{"compound": "PuCu6Al6", "space_group": "Immm", "method": "DFT (r2SCAN)", "N(EF) with SOC [per eV per atom]": 0.35}